DFT results

r2SCAN+U run on triclinic Co4O11P2 [P-1] finished: crystal density = 4.70 g/cm3, energy above the lowest-energy combination of other phases = 38 meV atom⁻¹
r2SCAN run on rhombohedral Al4Ga6Au2Pt3 [R-3m] finished: ΔH_f = -0.61 eV atom⁻¹
r2SCAN run on orthorhombic Ir4EuSi2 [Cmmm] finished: crystal density = 14.36 g/cm3, energy above the lowest-energy combination of other phases = 130 meV atom⁻¹, E_coh = 6.37 eV atom⁻¹, density of states at the Fermi level = 0.67 per eV per atom
r2SCAN run on cubic VBaO3 finished: crystal density = 6.44 g/cm3, energy above the lowest-energy combination of other phases = 78 meV atom⁻¹, E_coh = 6.00 eV atom⁻¹, density of states at the Fermi level = 0.30 per eV per atom
r2SCAN run on cubic AlAuTh [F-43m] finished: crystal density = 9.77 g/cm3, E_coh = 4.93 eV atom⁻¹
DD-r2SCANH with spin-orbit coupling run on orthorhombic AuAgS [Cmcm] finished: calculated band gap E_g = 1.03 eV
PBE run on hexagonal PdNdSi [P6_3/mmc] (remark: 4f moments left out) finished: magnetization M = 0.00 μ_B/atom
r2SCAN run on hexagonal Fe3LaSi2 [P6/mmm] finished: largest atom-resolved magnetic moment = 2.43 Bohr magnetons, J_s = 0.00 T, abs(P(E_F)) = 0.0 %, energy by which FM order is favored over the best competing order = -96 meV per magnetic atom
HSE06 run on tetragonal YLiSe2 [I4_1/amd] finished: calculated band gap E_g = 2.41 eV
r2SCAN run on hexagonal Ag3Cs3P2 [P6_3/mmc] finished: V/N = 33.3 Å^3/atom
HSE06 run on trigonal B5PS4 [P3m1] finished: V/N = 14.8 Å^3/atom
PBEsol run on hexagonal V4LiS8 [P6_3/mmc] finished: V/N = 16.6 Å^3/atom
HSE06 run on tetragonal GaZn2CuSe4 [I-4] finished: calculated minimum direct band gap = 1.68 eV
r2SCAN run on monoclinic TaNaTeO6 [P2_1] finished: V/N = 12.2 Å^3/atom
PBE run on hexagonal Al2Fe3Ti2 [P6/mmm] finished: crystal density = 5.52 g/cm3, energy above the lowest-energy combination of other phases = 193 meV atom⁻¹, E_coh = 4.85 eV atom⁻¹, density of states at the Fermi level = 0.76 per eV per atom
HSE06 run on tetragonal Al2BaTe4 [I422] finished: calculated minimum direct band gap = 2.47 eV
r2SCAN run on orthorhombic Fe2ReTaB2 [Pmn2_1] finished: largest atom-resolved magnetic moment = 2.15 Bohr magnetons, J_s = 0.00 T, abs(P(E_F)) = 0.0 %, energy by which FM order is favored over the best competing order = -48.3 meV per magnetic atom
r2SCAN run on triclinic VHfLi2O4 [P-1] finished: V/N = 9.6 Å^3/atom
r2SCAN+rVV10 run on hexagonal GeI2 [P6_3mc] finished: crystal density = 5.08 g/cm3, energy above the lowest-energy combination of other phases = -42 meV atom⁻¹, E_coh = 2.63 eV atom⁻¹ [observed: GeI2 (P-3m1): cohesive energy = 2.31 eV per atom (heats of formation)]
r2SCAN+U run on tetragonal TcNiF6 [I4/m] finished: V/N = 14.3 Å^3/atom
r2SCAN+U run on orthorhombic NiKPO4 [Pna2_1] finished: largest atom-resolved magnetic moment = 1.66 Bohr magnetons, J_s = 0.00 T, energy by which FM order is favored over the best competing order = -3 meV per magnetic atom
HSE06 run on Bi2CuO2I3 [P4/nmm] finished: calculated band gap E_g = 1.00 eV
r2SCAN run on rhombohedral Gd2Ca7O10 [R-3m] finished: crystal density = 4.51 g/cm3, energy above the lowest-energy combination of other phases = 79 meV atom⁻¹, E_coh = 5.96 eV atom⁻¹
r2SCAN run on tetragonal Ru2LuSi2 [I4/mmm], (001) surface finished: surface formation energy = 1.65 J m⁻²
PBE run on trigonal Eu2TeCl2 [P-3m1] finished: V/N = 31.3 Å^3/atom
r2SCAN+U, with Eu²⁺ and U = 5 eV run on hexagonal EuLaKF6 [P-6] finished: bottom of the unoccupied 4f states (r2SCAN+U) = 15.5 eV, highest filled 4f level in r2SCAN+U = 4.4 eV
r2SCAN+U fit to orders, Monte Carlo run on double perovskite FeSr2SbO6 [P2_1/c], transition: Néel finished: Néel temperature T_N from a fit to the energies of magnetic orderings = 353 K [observed: FeSr2SbO6 (perovskite): Néel temperature = 36 K]
r2SCAN+U run on K2NaCrF6 [Fm-3m] finished: crystal density = 3.17 g/cm3, energy above the lowest-energy combination of other phases = -43 meV atom⁻¹
r2SCAN run on orthorhombic Mo2Nb2O11 [Imm2] finished: magnetization M = 0.00 μ_B/atom
r2SCAN run on rhombohedral V2SCl2 [R3m] finished: V/N = 19.7 Å^3/atom
r2SCAN+rVV10 run on tetragonal HgBaF4 [I4/mcm] finished: ΔH_f = -2.90 eV atom⁻¹
r2SCAN+U+rVV10 run on Rb2MnCl6 [Fm-3m] finished: current spin polarization along the optimal direction = 0.0 %, maximal altermagnetic spin-splitting energy = 0.00 eV, avg. altermagnetic splitting ΔE_avg = 0.000 eV